First-principles data

We ran r²SCAN on a neutral missing Al atom (VAl) (site 1 of 8) in monoclinic Al8P2As3Sb3 in Cm (pure-element reservoirs, 32-atom supercell) and found that its formation energy is 3.2 eV.

We ran r2SCAN+SOC on a neutral Cd antisite on the La site (CdLa) in hexagonal La3CdAlS7 in P63 (pure-element reservoirs, 24-atom supercell) (remark: doubtful: it includes the strain energy of another functional's geometry) and found that its formation energy is 6.7 eV.

We ran r2SCAN+rVV10 on a neutral He interstitial (He_i) in monoclinic CsCr5S8 in C2/m (pure-element reservoirs, 28-atom supercell) (remark: not the ground state; doubtful: it includes the strain energy of another functional's geometry) and found that its formation energy is 0.6 eV.

We ran HSE on a (010) slab of orthorhombic TiVO4 in Imm2 (d_slab = 9.4 Å) and found that its computed band gap is 1.4 eV.

When monoclinic Y3Cu4Zn2 in C2/m is calculated with SevenNet-l3i5 (machine-learned potential) (remark: without LO-TO splitting), the highest zone-center phonon is 198 cm-1.

When tetragonal FrCdP in P4/nmm is calculated with GGA-PBEsol, the lowest optical phonon at the zone centre (negative if imaginary) is 44.08 cm⁻¹.

When a (10-10) slab of trigonal GaSiO3 in P-31m (d_slab = 8.1 Å) is calculated with r²SCAN, the electron affinity is 4.0 eV.

When the (110) surface of WPt4 in I4/m (8.8 Å film) is calculated with optB86b-vdW (remark: doubtful: it includes the strain energy of another functional's geometry), the surface energy is 2.6 J/m2.

We ran optB88-vdW on a neutral Cu vacancy (next to 2 Au and 10 Cu) in AuCu5 in P-62m (36-atom cell) and found that its density of states within about 0.4 eV of the Fermi level is 0.299 states/eV per atom.

We ran r²SCAN on a (001) slab of monoclinic GaAlP2 in P2/m (d_slab = 6.5 Å) and found that its electron affinity is 3.1 eV.

We ran vdW-DF-C09 on a (100) slab of orthorhombic Au2Ag in Pnma (d_slab = 11.6 Å) (remark: doubtful: the k-mesh, or the interpolation on it, may be too coarse) and found that its work function is 4.7 eV.

We ran r2SCAN+D3(BJ)-ATM on a Bi atom occupying a Te lattice site (BiTe) in tetragonal Ag2ZnGeTe4 in I-42m (1/16 substitution) and found that its density of states within about 0.4 eV of the Fermi level is 0.209 states/eV per atom.

We ran PBEsol+DMFT on a neutral H interstitial (H_i) in monoclinic CoI3 in C2/m (32 atoms per supercell) and found that its largest lasting moment of a d shell in the paramagnet is 0.977 μB and its largest instantaneous moment of a d shell is 1.488 μB.

We ran mBEEF on a (11-20) slab of trigonal InAlPSb in P3m1 (d_slab = 4.2 Å) and found that its ionization potential is 5.7 eV.

When a neutral Se antisite on the S site (SeS) (site 3 of 4) in triclinic Cd8S4SeTe3 in P1 (pure-element reservoirs, 32-atom supercell) is calculated with optB88-vdW (remark: doubtful: it includes the strain energy of another functional's geometry), the formation energy is 0.3 eV.

When a Cu atom occupying a Ge lattice site (CuGe) (site 3 of 3) in triclinic CaGe2O5 (1/8 substitution) is calculated with GGA-PBEsol, the computed widest gap near the Fermi level is 1.950 eV and the computed gap between filled and empty levels is 0.134 eV.

We ran r2SCAN+SOC on an As atom occupying a Ti lattice site (AsTi) in anti-CdI2-type dititanium monoxide (1/18 substitution) and found that its substitution energy is 1.2 eV.

When a Hf atom occupying a Ca lattice site (HfCa) (next to 6 As and 6 Cu) in trigonal Ca3Cu2Ni2As4 in P-3m1 (1/9 substitution) is calculated with r2SCAN+rVV10 (remark: doubtful: it includes the strain energy of another functional's geometry), the substitution energy is 1.6 eV.

When a neutral Se vacancy (next to 1 Cd and 3 Mg) in Mg2Cd2Se3Te in Cm (32-atom cell, from the pure elements) is calculated with HSE, the formation energy is 3.9 eV.

We ran DFT-LDA on the (100) surface of Fe2Pt3 in Fdd2 (6.9 Å film) and found that its work function is 5.5 eV.

When a (11-20) slab of rhombohedral YAuO2 in R-3m (d_slab = 12.4 Å) is calculated with SG4 (remark: doubtful: it includes the strain energy of another functional's geometry), the surface energy is 0.9 J/m2.

We ran GGA-PBEsol on a neutral missing Ti atom (VTi) in tetragonal Ti2CrRh in P4/mmm (32 atoms per supercell) and found that its density of states within about 0.4 eV of the Fermi level is 0.926 states/eV per atom, its spin polarisation near the Fermi level is -12.52 %, its net spin moment of the cell is 5.389 μB and its largest spin moment on one atom is 1.127 μB.

We ran r²SCAN on a Sb atom occupying a Sn lattice site (SbSn) (next to 12 Nb) in orthorhombic Ta2Nb10Sn3As in Pmmm (1/6 substitution) and found that its lattice constant a is 5.243 Å, its lattice constant b is 5.281 Å, its lattice constant c is 10.50 Å, its mean distance from the doped site to its 12 nearest neighbours is 2.957 Å and its change in volume per atom is -0.168 %.

We ran r2SCAN+rVV10 on a neutral Mg vacancy (next to 2 Ga and 10 Mg) in Mg14CrGa in P-6m2 (32-atom cell) and found that its density of states within about 0.4 eV of the Fermi level is 0.371 states/eV per atom, its spin polarisation near the Fermi level is -4.96 % and its largest spin moment on one atom is 4.209 μB.